Relaxed structures from a DFT study of these cases:
- a Si vacancy with added H near the interface of amorphous SiO2 on amorphous InGaZnO4
- a Si vacancy near the interface of amorphous SiO2 on amorphous InGaZnO4

They can include metastable forms and reference structures, such as a clean host or a free molecule. Learned potentials proposed many of the starting structures, and made any amorphous part.

A periodic cell (Ga20In20O150Si34Zn20, charge -1, net moment 1 μB), relaxed in r2SCAN:
244
Lattice="11 0 0 0 11 0 0 0 26.3236" pbc="T T T"
O 7.667 9.98 0.134
Si 9.358 10.08 0.054
O 9.812 0.557 0.351
O 6.763 1.899 0.428
O 1.579 7.508 0.515
Zn 8.885 2.137 0.614
O 4.677 3.77 0.563
Zn 0.497 5.794 0.562
Ga 6.32 0.156 0.724
O 2.206 2.546 0.704
O 2.229 10.494 0.815
In 5.435 5.81 0.949
O 9.596 6.047 0.959
O 6.705 7.459 1.099
O 10.036 9.045 1.13
In 8.683 7.574 1.895
Ga 0.923 8.704 1.939
Zn 2.989 3.911 2
O 9.015 3.285 2.133
In 1.937 1.041 2.19
O 1.066 4.761 2.178
O 6.048 10.756 2.47
O 4.282 5.429 2.671
Ga 10.668 3.644 2.82
Zn 4.623 9.381 2.772
O 2.71 8.472 2.851
O 5.947 2.852 3.122
O 10.916 7.501 3.092
O 0.733 10.252 3.127
O 0.391 2.01 3.208
O 3.106 2.524 3.419
O 3.537 10.939 3.375
Zn 7.825 2.569 3.453
O 8.134 8.554 3.625
Ga 5.523 4.508 3.798
Zn 3.646 6.998 3.782
Zn 7.454 10.32 3.816
O 6.98 5.632 3.873
Zn 0.756 5.925 3.925
In 5.059 1.218 4.051
O 8.529 0.895 4.151
Ga 2.238 9.886 4.168
O 5.119 8.224 4.318
O 10.306 4.573 4.423
In 10.609 0.651 4.602
In 9.905 8.221 4.807
O 2.372 6.172 4.946
Zn 6.83 7.415 4.851
Ga 2.541 2.199 5.172
O 6.242 10.889 5.277
O 1.689 0.556 5.389
O 4.728 4.595 5.446
In 8.347 4.927 5.38
O 7.25 3.142 5.504
O 2.556 9.045 5.721
O 8.544 6.949 5.802
O 10.119 9.985 5.762
O 4.228 1.867 5.917
Zn 5.118 9.355 6.029
O 1.769 3.606 6.069
O 0.161 7.093 6.097
O 10.092 1.896 6.238
In 7.912 1.23 6.327
Zn 10.838 3.7 6.251
Ga 3.086 4.947 6.285
Ga 1.889 7.536 6.516
Ga 5.535 3.469 6.755
O 6.214 7.972 7.018
O 9.467 4.786 7.21
In 2.028 10.513 7.296
O 3.1 6.436 7.404
Ga 9.948 6.634 7.472
O 6.136 1.843 7.575
O 4.225 10.136 7.572
O 6.511 4.845 7.685
Zn 9.881 9.936 7.706
Ga 4.552 0.938 7.812
O 3.866 3.92 7.813
O 7.888 10.65 7.855
Zn 5.343 6.507 8.102
Ga 7.434 8.808 8.135
O 9.182 8.17 8.2
O 1.567 8.634 8.198
O 2.77 1.277 8.265
Zn 10.445 1.735 8.265
O 0.288 0.01 8.418
O 8.558 2.2 8.358
Ga 2.458 3.042 8.632
Ga 7.844 3.921 8.67
O 0.331 6.153 8.707
O 0.612 3.277 8.792
Ga 7.093 1.139 9.287
In 2.201 6.971 9.387
O 4.345 7.568 9.459
Ga 10.702 4.701 9.625
O 5.167 0.606 9.671
O 8.861 4.988 9.787
O 6.744 2.992 9.945
O 6.843 8.897 9.874
In 4.794 9.547 9.862
Zn 0.857 9.638 9.986
O 3.194 3.025 10.378
Zn 5.055 3.906 10.368
O 3.206 5.604 10.613
O 6.115 5.754 10.646
O 2.864 10.137 10.807
O 7.765 0.477 10.88
O 10.292 10.288 10.88
O 1.309 8.001 11.093
In 3.105 1.122 11.172
Ga 7.899 5.85 11.197
Ga 4.616 6.655 11.225
O 0.324 4.977 11.335
In 8.369 9.451 11.296
O 9.605 2.482 11.401
Zn 2.155 4.285 11.544
O 8.923 7.342 11.483
Ga 10.471 0.913 11.791
In 7.549 2.389 11.927
O 1.205 1.587 11.995
O 4.665 8.41 11.969
O 5.407 3.342 12.209
In 10.954 6.964 12.344
O 7.917 4.509 12.506
Zn 10.067 3.969 12.59
In 2.61 8.869 12.683
O 6.11 1.057 13.09
O 4.357 5.923 13.098
O 3.606 1.602 13.214
O 7.364 9.422 13.336
O 9.809 0.092 13.37
Si 5.091 2.268 13.425
O 2.302 4.296 13.483
O 2.003 6.972 13.538
Ga 5.758 8.459 13.495
O 10.177 8.485 13.607
In 6.175 4.902 13.724
O 10.192 5.592 13.712
O 6.723 6.914 13.75
O 1.304 10.119 13.675
Si 2.96 5.718 13.942
Zn 7.654 0.237 13.991
In 1.728 2.268 13.993
Si 10.748 9.929 14.049
O 10.736 2.829 14.101
O 8.198 2.09 14.181
Zn 8.411 7.811 14.349
O 4.264 9.14 14.464
O 5.367 3.238 14.686
Si 9.431 2.649 15.049
Si 9.842 5.529 15.303
O 3.393 5.678 15.527
O 9.023 4.128 15.589
O 10.421 10.106 15.652
O 9.043 6.79 15.796
Si 4.186 9.841 15.938
O 2.129 2.205 15.966
O 0.277 5.361 16.079
O 5.486 10.805 16.06
O 9.847 1.654 16.278
O 6.918 8.354 16.28
O 2.86 10.69 16.254
O 7.975 10.895 16.395
Si 9.595 0.094 16.606
O 6.391 7.188 16.663
Si 2.526 1.101 17.028
Si 3.589 5.131 17.034
Si 6.578 0.291 17.145
O 4.588 3.888 17.126
O 4.29 8.731 17.114
O 6.397 1.883 17.354
Si 0.661 5.387 17.617
O 2.175 4.812 17.751
Si 5.175 7.599 17.806
O 3.852 1.498 17.904
Si 5.046 2.586 17.932
O 4.345 6.255 17.951
O 1.359 0.878 18.134
O 9.982 10.764 18.137
O 0.661 6.917 18.188
O 10.626 4.526 18.525
O 6.462 10.605 18.611
Si 0.015 0.681 18.987
O 5.906 8.116 19.156
O 10.182 2.034 19.288
O 5.406 3.02 19.458
O 2.661 8.091 19.514
Si 1.221 7.343 19.625
Si 10.389 3.544 19.776
Si 5.935 9.639 19.787
O 4.396 9.924 20.22
O 0.231 8.362 20.403
O 0.387 10.992 20.394
O 3.163 3.946 20.459
O 1.438 6.02 20.518
O 0.688 3.521 20.726
Si 4.742 3.796 20.691
O 9.132 4.043 20.693
O 5.305 5.311 20.844
Si 3.391 8.795 20.783
Si 1.828 4.573 21.088
O 6.777 9.803 21.149
Si 0.675 9.675 21.259
O 4.139 7.638 21.646
O 2.246 9.527 21.652
Si 5.079 6.383 22.033
O 4.995 2.981 22.06
Si 8.858 3.927 22.283
O 6.552 6.927 22.353
O 7.574 2.999 22.556
O 10.888 9.764 22.647
O 1.97 4.768 22.679
Si 6.815 10.334 22.708
O 8.96 8.003 22.803
O 6.121 0.791 22.856
Si 6.146 2.388 23.02
O 10.195 3.391 23.006
O 8.584 5.38 23.004
O 8.4 10.577 22.999
Si 7.904 6.858 23.195
O 4.425 5.592 23.314
Si 9.492 9.446 23.353
O 6.183 9.296 23.748
Si 2.97 5.096 23.889
O 5.809 2.834 24.54
Si 10.615 3.435 24.577
O 2.412 6.381 24.717
O 0.799 2.362 24.8
O 3.022 3.728 24.765
O 7.615 6.912 24.796
O 9.736 9.419 24.94
O 3.053 0.958 25.091
O 10.95 4.934 25.147
O 2.864 9.114 25.069
O 9.186 3.165 25.335
Si 2.305 2.398 25.416
In 8.735 5.257 25.632
In 6.226 8.461 25.608
Si 2.789 7.608 25.716
Si 3.225 10.513 25.868
Si 5.982 3.21 26.108
O 4.341 7.307 26.195
O 6.905 4.556 26.294
O 4.844 10.322 26.259

A periodic cell (Ga20In20O150Si34Zn20, charge -1, net moment 1 μB), relaxed in r2SCAN:
244
Lattice="11 0 0 0 11 0 0 0 26.3236" pbc="T T T"
O 7.633 9.934 0.148
Si 9.323 10.033 0.072
O 9.778 0.513 0.345
O 6.77 1.865 0.384
O 4.68 3.703 0.54
O 1.561 7.478 0.497
Zn 8.878 2.109 0.621
Zn 0.471 5.771 0.59
Ga 6.31 0.136 0.722
O 2.196 2.53 0.713
O 2.176 10.473 0.793
In 5.418 5.748 0.888
O 9.562 6.004 0.968
O 6.683 7.4 1.101
O 10.006 9.007 1.15
In 8.655 7.531 1.921
Ga 0.923 8.679 1.931
Zn 2.98 3.89 2.013
In 1.931 1.015 2.19
O 9.018 3.225 2.163
O 1.058 4.733 2.195
O 6.076 10.76 2.473
O 4.305 5.388 2.636
Zn 4.648 9.369 2.742
Ga 10.667 3.615 2.844
O 2.711 8.449 2.82
O 5.997 2.837 3.124
O 10.927 7.455 3.072
O 0.747 10.228 3.121
O 0.408 1.989 3.236
O 3.543 10.921 3.317
O 3.136 2.503 3.418
Zn 7.859 2.499 3.508
Zn 3.68 6.979 3.724
O 8.159 8.54 3.66
Ga 5.561 4.501 3.772
O 7.012 5.635 3.891
Zn 7.423 10.288 3.866
In 5.053 1.211 4.019
Zn 0.766 5.897 3.962
Ga 2.265 9.858 4.144
O 8.563 0.822 4.232
O 5.145 8.198 4.254
O 10.301 4.54 4.45
In 10.653 0.62 4.638
In 9.955 8.198 4.791
O 2.421 6.172 4.912
Zn 6.841 7.409 4.894
Ga 2.575 2.212 5.179
O 6.171 10.87 5.265
O 1.758 0.555 5.373
O 4.758 4.58 5.413
In 8.349 4.921 5.401
O 7.29 3.108 5.524
O 2.7 9.044 5.691
O 8.611 6.939 5.83
O 10.483 9.878 5.773
O 4.273 1.883 5.916
O 1.784 3.633 6.022
Zn 5.044 9.335 5.987
O 0.228 7.024 6.054
O 10.148 1.854 6.292
Zn 10.861 3.659 6.264
Ga 3.118 4.953 6.256
In 7.953 1.23 6.384
Ga 1.947 7.547 6.475
Ga 5.566 3.485 6.749
O 6.218 7.958 6.931
O 9.479 4.757 7.249
In 2.027 10.523 7.267
O 3.169 6.45 7.371
Ga 10.006 6.628 7.448
O 6.151 1.841 7.625
O 6.578 4.891 7.588
O 4.247 10.157 7.6
O 8.075 10.521 7.6
Zn 9.979 9.866 7.67
Ga 4.533 0.972 7.761
O 3.893 3.936 7.773
Ga 7.482 8.79 8.008
Zn 5.315 6.507 8.054
O 1.596 8.629 8.113
O 2.764 1.322 8.209
O 9.218 8.117 8.231
Zn 10.457 1.718 8.341
O 8.562 2.209 8.391
O 0.324 10.995 8.458
Ga 7.953 4.024 8.584
Ga 2.524 3.074 8.668
O 0.402 6.154 8.666
O 0.663 3.28 8.816
Ga 6.953 1.386 9.398
In 2.247 7.032 9.365
O 4.395 7.587 9.434
Ga 10.759 4.729 9.605
O 5.099 0.691 9.71
O 6.863 9.019 9.742
O 8.919 5.042 9.82
In 4.767 9.584 9.777
O 6.829 3.205 9.918
Zn 0.907 9.777 10.019
O 3.313 3.101 10.403
Zn 5.171 3.921 10.632
O 6.108 5.762 10.639
O 3.199 5.729 10.672
O 2.848 10.241 10.78
O 7.683 0.639 10.917
O 10.287 10.371 10.905
O 1.294 8.092 11.047
In 8.35 9.603 11.129
In 3.325 1.193 11.24
Ga 7.89 5.901 11.197
O 0.421 5.032 11.293
Ga 4.664 6.699 11.304
O 9.793 2.508 11.391
Zn 2.246 4.323 11.545
O 8.91 7.401 11.598
Ga 10.6 0.917 11.902
In 7.768 2.601 11.895
O 4.603 8.53 11.881
O 1.336 1.558 12.033
O 5.671 2.629 12.117
In 0.067 6.957 12.335
Zn 10.387 3.923 12.576
O 7.888 4.642 12.561
In 2.597 8.932 12.636
O 4.415 5.814 13.088
O 7.394 9.581 13.115
O 3.678 1.704 13.286
O 6.55 7.17 13.343
O 2.072 6.974 13.447
Ga 5.721 8.78 13.365
O 9.878 0.064 13.451
O 2.264 4.299 13.483
Si 5.233 2.181 13.646
O 10.371 5.503 13.7
Zn 8.402 7.759 13.682
O 10.268 8.405 13.684
O 1.326 10.089 13.77
Si 3.001 5.702 13.9
Zn 7.693 0.275 13.996
O 8.28 2.123 14.005
In 1.839 2.237 14.045
O 5.882 0.799 14.112
O 10.834 2.724 14.092
In 6.456 5.23 14.085
Si 10.775 9.874 14.136
O 4.208 9.216 14.398
O 5.472 3.483 14.57
Si 9.496 2.551 14.978
Si 9.627 5.481 15.143
O 8.307 6.373 15.077
O 3.291 5.686 15.515
O 9.132 3.996 15.597
O 10.381 9.993 15.734
O 2.051 2.142 16.049
Si 4.057 9.693 15.95
O 9.795 1.54 16.212
O 5.878 5.812 16.237
O 10.751 5.923 16.223
O 2.819 10.652 16.274
O 5.456 10.315 16.426
O 7.91 10.828 16.421
Si 9.528 0.009 16.637
O 6.107 7.041 16.682
O 3.892 8.401 16.927
Si 3.36 5.067 17.006
Si 2.448 1.02 17.09
O 4.262 3.745 17.099
Si 6.523 0.192 17.215
O 6.192 1.777 17.251
O 1.841 4.818 17.525
Si 0.402 5.563 17.623
Si 4.84 7.473 17.813
Si 4.894 2.519 17.914
O 3.743 1.391 18.023
O 4.038 6.119 18.088
O 1.27 0.749 18.167
O 9.865 10.756 18.194
O 0.617 7.017 18.314
O 10.418 4.645 18.537
O 6.572 10.66 18.758
Si 10.922 0.667 19.024
O 5.676 8.176 19.013
O 10.157 2.078 19.235
O 5.378 3.069 19.369
O 2.659 8.195 19.572
Si 10.301 3.591 19.748
Si 1.253 7.392 19.721
Si 5.894 9.63 19.792
O 4.391 10.013 20.274
O 3.122 3.864 20.428
O 0.261 0.012 20.459
O 1.561 6.051 20.549
O 0.254 8.365 20.541
Si 4.715 3.804 20.635
O 0.624 3.603 20.659
O 9.057 4.011 20.718
O 5.195 5.351 20.802
Si 3.385 8.891 20.852
Si 1.823 4.558 21.071
O 6.737 9.619 21.167
Si 0.649 9.724 21.341
O 4.137 7.708 21.686
O 2.236 9.642 21.703
O 5.038 2.985 21.986
Si 5.033 6.399 22.027
Si 8.838 3.879 22.314
O 6.534 6.87 22.34
O 7.587 2.917 22.604
O 6.081 0.729 22.743
O 1.952 4.69 22.669
O 10.867 9.779 22.73
Si 6.768 10.257 22.689
O 8.95 7.956 22.798
Si 6.127 2.322 22.973
O 10.199 3.37 23.011
O 8.551 5.332 23.038
O 8.35 10.515 22.993
Si 7.88 6.821 23.197
O 4.385 5.582 23.291
Si 9.453 9.403 23.374
O 6.123 9.269 23.768
Si 2.938 5.075 23.877
O 5.746 2.726 24.496
Si 10.618 3.413 24.585
O 2.373 6.377 24.672
O 0.802 2.339 24.802
O 3.009 3.725 24.779
O 7.591 6.897 24.794
O 9.671 9.352 24.961
O 3.057 0.944 25.101
O 2.855 9.094 25.062
O 10.948 4.914 25.154
O 9.195 3.138 25.346
Si 2.305 2.383 25.427
In 8.727 5.234 25.618
In 6.204 8.428 25.622
Si 2.766 7.581 25.694
Si 3.204 10.489 25.872
Si 5.965 3.151 26.049
O 6.872 4.515 26.181
O 4.318 7.258 26.163
O 4.814 10.289 26.298

A periodic cell (Ga20In20O150Si34Zn20, charge -2), relaxed in r2SCAN:
244
Lattice="11 0 0 0 11 0 0 0 26.3236" pbc="T T T"
Si 9.392 10.144 0.033
O 9.849 0.634 0.227
O 7.712 10.03 0.203
O 6.776 1.94 0.407
Zn 0.586 5.842 0.482
O 1.664 7.553 0.522
Zn 8.918 2.185 0.602
O 2.206 2.587 0.637
O 4.696 3.832 0.553
Ga 6.347 0.205 0.755
O 2.277 10.53 0.803
O 9.699 6.128 0.868
In 5.535 5.831 1.039
O 6.819 7.465 1.117
O 10.146 9.151 1.09
In 8.843 7.65 1.838
Zn 2.989 3.975 1.931
Ga 0.993 8.808 1.925
O 8.996 3.445 2.017
O 1.082 4.844 2.133
In 1.937 1.12 2.155
O 6.08 10.791 2.498
Ga 10.644 3.753 2.749
O 4.257 5.479 2.672
Zn 4.625 9.455 2.776
O 2.747 8.568 2.873
O 0.775 10.387 3.05
O 0.327 2.099 3.071
O 5.897 2.88 3.101
O 10.936 7.605 3.08
O 3.06 2.602 3.326
O 3.58 0.015 3.411
Zn 7.809 2.766 3.376
O 8.2 8.655 3.495
O 6.973 5.58 3.681
Ga 5.467 4.515 3.82
Zn 3.629 7.045 3.77
Zn 7.617 10.44 3.772
Zn 0.763 5.993 3.872
O 8.556 1.093 3.999
In 5.15 1.216 4.092
Ga 2.239 10.018 4.174
O 5.142 8.251 4.288
O 10.271 4.676 4.356
Zn 6.865 7.419 4.431
In 10.599 0.768 4.518
In 9.898 8.266 4.831
O 2.339 6.283 4.948
Ga 2.565 2.323 5.093
O 1.657 0.72 5.306
O 6.437 10.951 5.292
O 7.262 3.249 5.432
In 8.307 5.033 5.405
O 4.747 4.764 5.484
O 1.765 9.133 5.633
O 9.806 10.14 5.603
O 8.363 7.059 5.652
O 4.269 2.062 5.81
O 1.756 3.725 5.96
Zn 5.425 9.301 6.023
O 0.041 7.058 6.129
O 10.083 1.999 6.187
Zn 10.836 3.805 6.152
In 7.934 1.355 6.288
Ga 3.066 5.036 6.314
Ga 1.772 7.561 6.509
Ga 5.473 3.531 6.776
O 4.027 10.303 6.812
O 9.5 4.87 7.209
In 1.97 10.604 7.22
O 6.214 8.064 7.308
O 2.959 6.513 7.42
O 6.132 1.907 7.503
Zn 9.818 10.066 7.54
Ga 4.625 0.821 7.633
Ga 9.99 6.659 7.603
O 6.561 4.836 7.713
O 3.826 3.989 7.802
O 7.92 10.691 7.947
O 2.892 1.267 8.222
Zn 10.488 1.843 8.223
O 9.259 8.255 8.171
O 0.237 0.075 8.297
O 1.593 8.712 8.256
Ga 7.502 8.865 8.302
O 8.583 2.215 8.351
Zn 5.603 6.481 8.386
Ga 2.571 2.989 8.707
O 0.709 3.3 8.837
Ga 7.817 3.895 8.756
O 0.333 6.237 8.836
O 5.4 0.202 9.265
Ga 7.144 1.019 9.265
In 2.308 7.045 9.417
Ga 10.696 4.71 9.614
O 4.432 7.558 9.571
Zn 0.574 9.446 9.773
O 8.844 4.978 9.856
O 6.78 2.854 9.963
O 7.039 8.722 10.083
In 5.041 9.428 10.283
O 3.335 2.964 10.459
O 6.08 5.558 10.556
Zn 5.194 3.721 10.655
O 3.124 5.625 10.686
O 10.278 10.319 10.795
O 7.572 0.38 11.019
O 1.36 8.122 11.1
O 3.335 10.275 11.202
O 0.324 4.908 11.327
Ga 4.647 6.477 11.348
O 9.707 2.327 11.367
Ga 7.812 5.88 11.387
Zn 2.129 4.193 11.48
In 8.462 9.473 11.461
In 3.325 1.228 11.614
O 9.081 7.291 11.622
Ga 10.619 0.814 11.878
In 7.666 2.315 11.92
O 4.687 8.19 12.126
O 1.309 1.524 12.154
O 5.522 2.432 12.218
In 0.147 6.854 12.345
Zn 10.083 3.872 12.516
O 7.93 4.381 12.544
In 2.674 8.909 12.742
O 6.82 6.8 12.931
O 4.443 5.623 13.107
O 9.809 10.811 13.304
O 2.16 4.246 13.413
O 2.113 6.898 13.43
O 7.322 9.276 13.465
O 3.578 1.823 13.631
O 10.283 5.426 13.706
Ga 5.716 8.236 13.722
Si 5.181 2.173 13.833
Si 2.985 5.582 13.843
Zn 8.496 7.615 13.791
O 10.346 8.244 13.782
O 1.301 10.037 13.814
O 8.186 1.845 14.03
O 10.663 2.637 14.049
Si 10.762 9.764 14.14
Zn 7.457 0.04 14.2
In 1.673 2.314 14.189
In 6.546 5.176 14.191
O 5.753 0.78 14.312
O 4.159 9.307 14.367
O 5.589 3.478 14.685
Si 9.36 2.413 14.968
Si 9.608 5.326 15.165
O 8.289 6.259 15.199
O 3.213 5.485 15.439
O 5.711 7.172 15.374
O 8.963 3.872 15.543
O 10.309 9.948 15.717
Si 3.95 9.738 15.921
O 9.731 1.47 16.237
O 1.869 2.199 16.205
O 10.827 5.629 16.188
O 2.712 10.7 16.262
O 7.839 10.759 16.407
O 5.321 10.353 16.499
Si 9.462 10.935 16.647
O 3.826 8.376 16.802
Si 3.462 5.023 16.946
Si 5.106 7.38 16.873
Si 2.357 1.021 17.149
O 4.239 3.631 17.079
Si 6.469 0.145 17.236
O 6.168 1.735 17.296
Si 0.459 5.472 17.635
O 4.527 6.063 17.605
O 2.013 4.998 17.681
O 6.406 7.989 17.757
Si 4.856 2.444 17.949
O 3.674 1.351 18.069
O 1.215 0.667 18.24
O 9.805 10.679 18.202
O 0.389 6.953 18.298
O 10.562 4.446 18.505
O 6.634 10.652 18.773
Si 10.849 0.583 19.06
O 6.259 8.011 19.227
O 10.083 1.984 19.301
O 5.324 2.997 19.403
O 2.557 7.978 19.469
Si 1.098 7.309 19.682
Si 10.362 3.489 19.775
Si 6.037 9.571 19.792
O 4.434 9.754 19.993
O 3.158 4.01 20.471
O 1.296 5.961 20.534
O 0.185 8.341 20.52
O 0.189 10.955 20.503
Si 3.385 8.723 20.641
O 0.696 3.441 20.687
Si 4.738 3.785 20.669
O 9.129 4.043 20.686
O 5.376 5.268 20.82
Si 1.781 4.543 21.098
O 6.69 9.753 21.245
Si 0.682 9.663 21.317
O 4.131 7.591 21.545
O 2.295 9.563 21.513
O 4.998 2.937 22.02
Si 5.093 6.365 21.976
Si 8.854 3.944 22.274
O 6.537 6.947 22.359
O 7.571 3.018 22.549
O 1.93 4.769 22.687
O 8.967 8.012 22.774
O 10.99 9.708 22.763
Si 6.857 10.346 22.754
O 6.165 0.801 22.913
O 8.467 10.588 22.926
Si 6.149 2.404 23.02
O 10.205 3.411 22.97
O 8.583 5.4 22.973
O 4.411 5.576 23.239
Si 7.904 6.875 23.183
Si 9.52 9.438 23.346
O 6.285 9.324 23.835
Si 2.977 5.1 23.865
O 5.805 2.887 24.524
Si 10.648 3.45 24.536
O 0.828 2.361 24.72
O 3.058 3.721 24.715
O 2.482 6.388 24.734
O 7.645 6.917 24.785
O 9.67 9.402 24.939
O 3.087 0.964 25.058
O 0.013 4.939 25.102
O 2.948 9.124 25.066
O 9.218 3.197 25.295
Si 2.324 2.402 25.363
In 8.77 5.269 25.627
Si 2.878 7.623 25.73
In 6.299 8.471 25.669
Si 3.279 10.534 25.862
Si 5.991 3.255 26.096
O 4.421 7.319 26.225
O 6.934 4.585 26.278
O 4.888 10.359 26.278

A periodic cell (Ga20In20O150Si34Zn20, charge -2), relaxed in r2SCAN:
244
Lattice="11 0 0 0 11 0 0 0 26.3236" pbc="T T T"
Si 9.312 10.049 0.08
O 7.624 9.948 0.178
O 9.767 0.532 0.33
O 6.758 1.877 0.413
O 4.672 3.728 0.547
O 1.573 7.499 0.524
Zn 8.884 2.126 0.649
Zn 0.485 5.787 0.586
O 2.199 2.551 0.719
Ga 6.302 0.149 0.758
O 2.199 10.494 0.828
In 5.421 5.761 0.926
O 9.582 6.041 0.962
O 6.692 7.408 1.11
O 10.011 9.032 1.155
In 8.667 7.546 1.932
Zn 2.978 3.916 2.037
Ga 0.936 8.698 1.964
O 9.014 3.303 2.137
In 1.955 1.044 2.215
O 1.066 4.765 2.192
O 6.08 10.751 2.508
O 4.31 5.412 2.674
Ga 10.666 3.652 2.842
Zn 4.663 9.37 2.825
O 2.738 8.47 2.856
O 5.967 2.853 3.126
O 10.925 7.494 3.105
O 0.75 10.242 3.149
O 0.373 2.001 3.18
O 3.108 2.516 3.418
O 3.571 10.938 3.382
Zn 7.854 2.593 3.497
O 8.136 8.536 3.655
Ga 5.563 4.511 3.818
Zn 3.673 6.991 3.795
O 7.021 5.633 3.924
Zn 7.507 10.321 3.854
Zn 0.769 5.926 3.971
In 5.114 1.204 4.074
O 8.566 0.902 4.158
Ga 2.268 9.888 4.177
O 10.313 4.58 4.443
O 5.146 8.207 4.359
In 10.642 0.666 4.625
In 9.921 8.234 4.821
O 2.404 6.171 4.945
Zn 6.854 7.396 4.926
Ga 2.597 2.209 5.193
O 6.297 10.872 5.313
O 1.726 0.57 5.386
O 7.316 3.123 5.479
O 4.771 4.611 5.464
In 8.356 4.926 5.485
O 2.556 9.05 5.729
O 10.079 10.01 5.77
O 4.289 1.886 5.902
O 8.591 6.95 5.852
O 1.816 3.626 6.046
O 0.185 7.122 6.096
Zn 5.176 9.317 6.074
O 10.143 1.914 6.256
Zn 10.899 3.713 6.254
Ga 3.122 4.971 6.311
In 7.971 1.244 6.364
Ga 1.896 7.562 6.554
Ga 5.558 3.477 6.782
O 6.288 7.947 7.082
O 9.573 4.8 7.263
In 2.106 10.545 7.306
O 3.012 6.422 7.441
Ga 9.997 6.674 7.496
O 4.259 10.136 7.547
O 6.194 1.869 7.575
O 6.666 4.822 7.627
Zn 9.944 9.979 7.727
Ga 4.647 0.907 7.843
O 3.929 3.952 7.819
O 7.93 10.68 7.934
O 2.87 1.312 8.242
O 9.245 8.22 8.218
O 1.621 8.682 8.23
Ga 7.491 8.831 8.168
Zn 10.542 1.789 8.31
O 0.36 0.053 8.405
O 8.645 2.191 8.389
Zn 5.63 6.426 8.378
Ga 2.577 3.051 8.701
Ga 7.927 3.917 8.721
O 0.724 3.327 8.823
O 0.356 6.247 8.753
Ga 7.173 1.103 9.337
In 2.295 7.004 9.416
O 4.437 7.552 9.484
O 5.305 0.531 9.637
Ga 10.73 4.758 9.592
O 8.886 5.025 9.85
O 6.858 2.956 9.95
O 6.933 8.841 9.924
In 4.869 9.505 9.985
Zn 0.889 9.64 9.959
O 3.346 3.014 10.442
O 6.094 5.615 10.453
Zn 5.218 3.757 10.6
O 3.204 5.66 10.702
O 10.332 10.314 10.833
O 3.015 10.226 10.915
O 7.715 0.451 11.018
O 1.384 8.078 11.094
O 0.391 4.96 11.3
Ga 7.825 5.913 11.321
Ga 4.716 6.576 11.327
In 8.442 9.471 11.305
In 3.318 1.176 11.414
O 9.762 2.393 11.356
Zn 2.205 4.252 11.52
O 9.078 7.341 11.569
Ga 10.61 0.841 11.884
In 7.731 2.412 11.921
O 4.657 8.351 12.018
O 1.329 1.522 12.086
O 5.621 2.537 12.166
In 0.145 6.889 12.342
Zn 10.182 3.906 12.512
O 7.966 4.468 12.53
In 2.667 8.919 12.72
O 6.766 6.859 12.761
O 4.455 5.775 13.127
O 3.633 1.756 13.435
O 7.346 9.326 13.378
O 9.825 10.897 13.357
O 2.261 4.278 13.45
O 2.098 6.94 13.454
Ga 5.726 8.338 13.597
Si 5.213 2.187 13.732
O 10.381 5.438 13.714
Zn 8.469 7.655 13.69
O 10.326 8.287 13.743
O 1.304 10.053 13.793
Si 3.011 5.66 13.889
O 8.236 1.938 14.029
O 10.743 2.659 14.031
Zn 7.552 0.102 14.099
In 1.762 2.289 14.1
In 6.506 5.217 14.102
Si 10.76 9.795 14.134
O 5.824 0.807 14.218
O 4.163 9.303 14.381
O 5.523 3.504 14.614
Si 9.443 2.456 14.958
O 8.275 6.261 15.046
Si 9.623 5.379 15.136
O 5.676 7.088 15.164
O 3.237 5.617 15.491
O 9.07 3.908 15.566
O 10.311 9.944 15.718
Si 3.981 9.775 15.926
O 1.948 2.266 16.12
O 9.797 1.486 16.214
O 10.737 5.801 16.236
O 2.756 10.777 16.22
O 6.245 7.555 16.445
O 7.862 10.822 16.448
O 5.355 10.409 16.48
Si 9.49 10.963 16.64
O 3.788 8.501 16.924
Si 3.424 5.136 17
Si 2.397 1.102 17.098
O 4.299 3.793 17.104
Si 6.478 0.229 17.233
O 6.189 1.824 17.266
Si 4.992 7.619 17.542
O 1.934 4.981 17.643
Si 0.41 5.544 17.651
Si 4.886 2.552 17.922
O 4.316 6.193 17.865
O 3.703 1.458 18.021
O 1.246 0.772 18.194
O 9.858 10.709 18.192
O 0.441 7.011 18.35
O 10.486 4.545 18.54
O 6.543 10.74 18.789
O 5.736 8.226 18.882
Si 10.893 0.635 19.031
O 10.096 2.023 19.276
O 5.354 3.063 19.398
O 2.561 8.102 19.571
Si 1.131 7.359 19.742
Si 5.866 9.625 19.735
Si 10.315 3.531 19.773
O 4.333 9.948 20.187
O 3.118 3.932 20.456
O 0.242 10.984 20.466
O 1.392 6.002 20.564
O 0.174 8.35 20.587
O 0.64 3.501 20.69
Si 4.709 3.811 20.658
O 9.08 4.015 20.727
O 5.242 5.336 20.819
Si 3.342 8.833 20.79
Si 1.778 4.541 21.095
O 6.66 9.617 21.152
Si 0.629 9.705 21.357
O 4.12 7.679 21.643
O 2.22 9.595 21.678
O 5.008 2.982 22.013
Si 5.032 6.397 22.021
Si 8.829 3.883 22.317
O 6.518 6.89 22.369
O 7.57 2.923 22.593
O 1.917 4.707 22.691
Si 6.744 10.252 22.668
O 6.07 0.732 22.755
O 8.948 7.953 22.806
O 10.867 9.787 22.761
O 8.336 10.505 22.94
Si 6.116 2.325 22.985
O 10.185 3.372 23.024
O 8.536 5.334 23.036
Si 7.873 6.824 23.208
O 4.363 5.589 23.283
Si 9.436 9.41 23.37
O 6.129 9.276 23.777
Si 2.923 5.087 23.884
O 5.757 2.735 24.513
Si 10.61 3.421 24.596
O 2.374 6.387 24.698
O 0.797 2.35 24.811
O 3.006 3.732 24.778
O 7.594 6.9 24.806
O 9.625 9.369 24.961
O 3.049 0.954 25.113
O 2.855 9.11 25.088
O 10.944 4.923 25.158
Si 2.301 2.397 25.437
O 9.188 3.148 25.358
In 8.724 5.24 25.643
In 6.21 8.44 25.635
Si 2.774 7.596 25.717
Si 3.21 10.507 25.894
Si 5.962 3.165 26.069
O 6.871 4.526 26.206
O 4.326 7.27 26.178
O 4.822 10.311 26.302
